Simulation summary

r²SCAN with HSE06 band edges predicts that the point defect Cu_Mg in rocksalt magnesium selenide in Fm-3m (optimal growth conditions for forming the defect) (remark: further charges may be stable) has a formation energy with Fermi level at valence band top (charge 0) of 0.52 eV and a formation energy with Fermi level at valence band top (charge -1) of 2.13 eV.
r²SCAN+rVV10 with HSE06 band edges predicts that the point defect V_Zn in MgZnSe2 in Cm (Wyckoff position 2a (0.75, 0, 0.25)) has a transition level above valence band (-1/-2) of 1.60 eV and a transition level below conduction band (-1/-2) of 1.39 eV.
r²SCAN+rVV10 gives YSe3 in Cmcm a nearest neighbours (Se–Se) of 2.75 Å and a nearest neighbours (Y–Se) of 2.88 Å.
r2SCAN meta-GGA predicts that TaW(110) in Fd-3m (top layer TaW, then TaW) has an outer atoms move out from slab middle (Ta) of 0.02 Å and an outer atoms move out from slab middle (W) of -0.13 Å.
r2SCAN meta-GGA gives YZnGe(10-10) in P6_3/mmc (top layer 0.5 Y (out of 2 Y), then Zn (out of ZnGe), Ge (out of ZnGe), 1.5 Y (out of 2 Y) and ZnGe) a work function of 3.20 eV.
HSE06 hybrid DFT gives O vacancy in La2Ti2O7 in P21 (site 2a at 0.4 0.76 0.06) (remark: further charges may be stable) a transition level above valence band (+2/+1) of 3.67 eV, a transition level below conduction band (+2/+1) of 0.90 eV, a transition level above valence band (+1/0) of 4.32 eV and a transition level below conduction band (+1/0) of 0.24 eV.
r²SCAN with HSE06 band edges gives the point defect Pd_i in CaPdP2O7 in Imma (optimal growth conditions for forming the defect) (remark: further charges may be stable) a formation energy with Fermi level at valence band top (charge +1) of 1.95 eV and a formation energy with Fermi level at valence band top (charge 0) of 2.97 eV.
r²SCAN+U predicts that Y2MnCrO6(010) in P2_1/c (top layer 2 O, then Y, pattern: 2 of 2 that end so, from the bulk band edges) has an ionization potential of 5.19 eV.
r²SCAN with HSE06 band edges predicts that the point defect Ge_Mg in CaIrO3-type magnesium metagermanate (remark: further charges may be stable) has an emission width at 300 K (hole capture at charge 0) of 0.70 eV.
r²SCAN with HSE06 band edges gives the point defect O_S in FeSbS in P2_1/c (optimal growth conditions for forming the defect) a formation energy with Fermi level in mid gap of 1.91 eV.
r²SCAN with HSE06 band edges gives Al vacancy in BaSr2AlO4F in I4/mcm a zero phonon line (electron capture at charge -2) of 3.59 eV, a relaxation energy (electron capture at charge -2) of 1.14 eV, a mean phonon energy (electron capture at charge -2) of 45 meV, a lower bound on the Huang Rhys factor (electron capture at charge -2) of 25.5, a classical barrier to nonradiative capture (electron capture at charge -2) of 1.31 eV and an emission peak if radiative (electron capture at charge -2) of 2.45 eV.
r2SCAN meta-GGA gives the (10-12) surface of BaCaMgF6 in P-31c (ending in F over 2 F) a filled surface states above valence top of 0.76 eV and a tensile surface stress averaged over directions of 0.6 N/m.
HSE06 hybrid DFT gives Cu2ZnGeTeS3(010) in Cm (top layer ZnGeTeS, then Cu, from the bulk band edges) an ionization potential of 5.71 eV.
DD-RSH-CAM gives the point defect V_O in hafnium zirconate (HfZrO4) in Cmmm (4j site at (0, 0.19, 0.5)) (remark: further charges may be stable) a transition level above valence band (+2/+1) of 4.34 eV, a transition level below conduction band (+2/+1) of 2.11 eV, a transition level above valence band (+1/0) of 4.94 eV and a transition level below conduction band (+1/0) of 1.50 eV.
HSE06 hybrid DFT predicts that the (B_Si + B_Si) complex in zincblende SiGe (ordered mixed crystal) (remark: B_Si–B_Si(-2) can rearrange into a lower defect) has a net spin moment (charge -2) of 0 μB.
r2SCAN meta-GGA gives the point defect v_V^{0} in filled Re3B-type V3PN (at (0, 0.37, 0.05), Wyckoff 8f, μ_V at the V-rich limit) a formation energy of 1.65 eV.